First-principles data

bare monoclinic HfO2(-111), one impact of a neutral 35 eV Ar atom, incident along the normal, on a line that passes 0.80 Å from O 1.2 Å below the top and 1.59 Å from Hf 1.2 Å below the top, slab at 0 K, at the moment of the greatest force on the projectile by HSE06 on r2SCAN geometries (remark: not checked against measurements; one trajectory, not a mean) → potential energy change ΔE<sub>pot</sub> from the resting slab and far-off projectile 16.72 eV
clean W(110), one impact of a neutral 5 eV H atom, normal impact on a slab at 0 K, aimed 0.1 Å away from the topmost W, with a top W atom 0.10 Å off the incident axis and another W, 2.1 Å deep, 1.48 Å off it, taken when the force acting on the projectile is strongest by RPBE on r2SCAN geometries (remark: not checked against measurements; one trajectory, not a mean; leaves out the loss to the electrons, which may be larger) → potential energy change ΔE<sub>pot</sub> from the resting slab and far-off projectile 5.30 eV
Si(100)-(2×1), with one Cl on each dimer atom, one impact of a neutral 25 eV Ar atom, incident along the normal, on a line that passes 0.51 Å from Cl 1.9 Å above the top and 0.27 Å from Si at the top, slab at 0 K, at the moment of the greatest force on the projectile by r2SCAN+rVV10 on r2SCAN geometries (remark: not checked against measurements; one trajectory, not a mean) → potential energy change ΔE<sub>pot</sub> from the resting slab and far-off projectile 12.12 eV
bare Pt(111), one impact of a neutral 14.3 eV Xe atom, incident at 45° from the normal, on a line that passes 0.70 Å from Pt at the top and 1.57 Å from Pt at the top, slab at 0 K, at the moment of the greatest force on the projectile by r2SCAN meta-GGA (remark: not checked against measurements; one trajectory, not a mean) → potential energy change ΔE<sub>pot</sub> from the resting slab and far-off projectile 7.42 eV
amorphous SiO<sub>2</sub> with a free OH surface concentration of 1.4 × 10¹⁴ cm⁻², one impact of a neutral 15 eV Ar atom, incident along the normal, aimed at a point 0.1 Å from the highest Si atom, on a line that passes 1.28 Å from O at the top and 1.96 Å from H 0.1 Å above the top, slab at 0 K, at the moment of the greatest force on the projectile by r2SCAN+rVV10 on r2SCAN geometries (remark: not checked against measurements; one trajectory, not a mean; a learned potential made the glass) → potential energy change ΔE<sub>pot</sub> from the resting slab and far-off projectile 7.33 eV
(0001) plane of graphite, one impact of a neutral 14 eV Ar atom, angle to normal: 60°, impact parameters: 1.62 Å and 0.99 Å (two top-layer C atoms), slab temperature: 0 K, time: at max. force on projectile by r2SCAN meta-GGA (remark: not checked against measurements; one trajectory, not a mean) → potential energy change ΔE<sub>pot</sub> from the resting slab and far-off projectile 2.48 eV
clean Cu(111), one impact of a neutral 50 eV Ar atom, incident along the normal, on a line that passes 0.71 Å from Cu at the top and 1.90 Å from Cu at the top, slab at 0 K, at the moment of the greatest force on the projectile by RPBE on r2SCAN geometries (remark: not checked against measurements; one trajectory, not a mean) → potential energy change ΔE<sub>pot</sub> from the resting slab and far-off projectile 24.98 eV
rearranged configuration of F- and NH-bearing amorphous Si<sub>3</sub>N<sub>4</sub>, one impact of a neutral 50 eV Ar atom, incident along the normal, on a line that passes 1.77 Å from H 0.7 Å above the top and 1.30 Å from N at the top, slab at 0 K, at the moment of the greatest force on the projectile by RPBE on r2SCAN geometries (remark: not checked against measurements; one trajectory, not a mean; a learned potential made the glass) → potential energy change ΔE<sub>pot</sub> from the resting slab and far-off projectile 22.63 eV
monolayer of MoS2, one impact of a neutral 25 eV Ar atom, incident along the normal, on a line that passes 0.98 Å from S at the top and 1.12 Å from Mo 1.6 Å below the top, slab at 0 K, at the moment of the greatest force on the projectile by PBEsol on r2SCAN geometries (remark: not checked against measurements; one trajectory, not a mean) → potential energy change ΔE<sub>pot</sub> from the resting slab and far-off projectile 10.12 eV